{"compound": "ordered Ga0.875Al0.125As", "space_group": "F-43m", "system": "Sb atom occupying an Al lattice site (Sb_Al), ordered alloy, chemical potentials referenced to the elemental phases", "method": "r2SCAN with HSE06 band edges", "remark": "not checked against measurements", "formation energy with the Fermi level at midgap [eV]": 2.88, "thermodynamically stable charge state at EF = E_VBM + Eg/2 [e]": 1}
{"compound": "ordered Mg0.5Zn0.5Se", "space_group": "P-4m2", "system": "Si atom occupying a Se lattice site (Si_Se), ordered alloy, chemical potentials referenced to the elemental phases", "method": "rev-vdW-DF2 with HSE06 band edges", "remark": "not checked against measurements", "formation energy with the Fermi level at midgap [eV]": 4.36, "thermodynamically stable charge state at EF = E_VBM + Eg/2 [e]": 0.00}